1. the aqueous cleavage of the Sn-O bond of Sn(OH)3-OSi(OH)3 (a cluster model of a silicate of Sn) by HF2⁻, 3 further explicit waters, etchant at 1 mol/L, a path on which the metal first binds the new group: LC-ωPBE-D3(BJ)/SMD//B3LYP-D4 (remark: this method missed its lab check; includes the metal's uptake of water; the metal may hold too few waters; forms with a further bridge, which can be much lower, were left out) ΔG of INT3 vs. separated reactants (bond intact, new ligand other than H2O on the metal, 25 °C) -69.5 kJ/mol, free energy of the Sn–O bond-breaking transition state TS4 relative to the isolated reactants at 25 °C -39.6 kJ/mol, ΔG(separated reactants → product complex) at 25 °C -78.6 kJ/mol
2. the reaction Ru(C6H6)(chd)* → Ru(chd)* + C6H6* on Ru(0001) precovered with 10.1 H per nm², 1.59 nm² cell, chd: 1,3-cyclohexadiene: harmonic transition-state theory on r2SCAN+rVV10//rev-vdW-DF2 (remark: the same calculation in rev-vdW-DF2 missed its lab check on clean surfaces' barriers; the search may have missed a lower arrangement of the layer; the path may rise further; only an estimate, as no saddle converged; may be too fast, as any rise to the separated fragments isn't counted) log10(k<sub>f</sub>/s⁻¹) at 200 °C 3.9, log10(k<sub>f</sub>/s⁻¹) at 300 °C 5.3, log10(k<sub>f</sub>/s⁻¹) at 400 °C 6.2
3. dissociative attachment of a free electron to SnFBr<sub>3</sub> (gas phase, products SnBr<sub>3</sub>⁻ and F): B2GP-PLYP-D3(BJ)//ωB97X-D3(BJ) (remark: not checked against measurements) thermochemical threshold at 0 K 0.42 eV
4. clean NiSi(010) slab (Miller indices referred to the Pnma cell with b shortest), Cl atom (bonded to Si of the surface) of reacted SiH3Cl (split into SiH3 (on Ni and Si) and Cl (on Si)), coverage 0.89 per nm²: RPBE ΔSCF on r2SCAN+rVV10 geometries (remark: not checked against measurements; the thin slab distorts; the surface is metastable, as it has a lower form; other products may be lower) Cl 2p3/2 XPS chemical shift referenced to Cl bonded to Si in the free SiH<sub>3</sub>Cl molecule after addition of the adsorbate-free surface's work function -2.93 eV
5. gaseous VOF, name: fluorooxovanadium: ωB97X-D3(BJ) V–O distance 1.583 Å, V–F distance 1.835 Å, bond angle ∠(F–V–O) 150 °
6. Gd- and Ta-codoped o-HfO<sub>2</sub> (Pca2₁), Gd at 3.12% and Ta at 3.12% of the cation sublattice, stress-free, one quasi-random Hf30GdTaO64 cell, uniform polarization reversal through the tetragonal structure: DFT-LDA (remark: the same calculation in r2SCAN+rVV10 missed its lab check; real films switch at far lower fields) intrinsic coercive field from the maximum slope of the switching path, forward 17.7 MV/cm, intrinsic coercive field for backward switching, from the steepest slope of the energy path 17.8 MV/cm
7. adsorbate-free (111) surface of CoSi<sub>2</sub> with Si/Co/Si as its top three atomic layers, surface Co atom (bonded to 7 Si, and to P of the adsorbate; 0.4 Å below the adsorbate-free surface's top heavy atom) beside intact adsorbed PH3, coverage 0.91 per nm²: r2SCAN ΔSCF on r2SCAN+rVV10 geometries (remark: its lab check passed, but had no case like this; its calibration, in a metal, may not carry over) Co 2p3/2 XPS peak position on a Fermi-referenced binding-energy scale calibrated with one measured line 778.60 eV
8. amorphous indium-zinc oxide (2:1 In:Zn), In atom (bonded to 6 O at 2.07 to 2.56 Å), defect-free, quenched sample 2: LAK on r2SCAN geometries (remark: such values missed their lab check, which had only other elements; a learned potential made the glass) ¹¹⁵In quadrupolar coupling constant C_Q 275 MHz
9. (La, Mo) co-doped monoclinic HfO<sub>2</sub> (P21/c) with 6.25% La and 3.12% Mo on the cation sites, stress-free, one quasi-random Hf29La2MoO64 cell: HSE06 on r2SCAN+rVV10 geometries (remark: not checked against measurements) computed energy gap (counting any defect levels) 3.09 eV
10. AlHF<sub>2</sub>/Ir(111) adsorption system: detailed balance with unit sticking on RPBE//rev-vdW-DF2 (remark: the same calculation in rev-vdW-DF2 missed its lab check on binding energies; a bond is so stretched that an adsorbate may be little more than its pieces) log10 k<sub>des</sub>(200 °C) in s⁻¹ -3.4, log10 k<sub>des</sub>(300 °C) in s⁻¹ 0.1, log10 k<sub>des</sub>(400 °C) in s⁻¹ 2.4
11. gaseous Nb(vinyl)F4, name: tetrafluoro(vinyl)niobium: binary-encounter-Bethe (BEB) theory on Hartree-Fock orbitals with an ωB97M-V threshold (remark: not checked against measurements; Hartree-Fock's electronic state may differ from DFT's) electron-impact total ionization cross section (TICS) at 100 eV 11.1 Å², electron-impact total ionization cross section (TICS) at 200 eV 9.93 Å², electron-impact total ionization cross section (TICS) at 500 eV 6.42 Å², electron-impact total ionization cross section (TICS) at 1000 eV 4.06 Å²
12. silicon (Si) (Fd-3m), N_Si at the (111) extrinsic stacking fault, charge +1, relative to its site in the bulk: HSE06 on r2SCAN geometries (VASP) (remark: not checked against measurements) relative energy of the site with local cubic stacking at a distance of 1.2 Å from the middle of the fault 0.033 eV, segregation energy in a hexagonally stacked layer 2.0 Å from the fault centre 0.015 eV, relative energy of the site with local cubic stacking at a distance of 5.1 Å from the middle of the fault -0.001 eV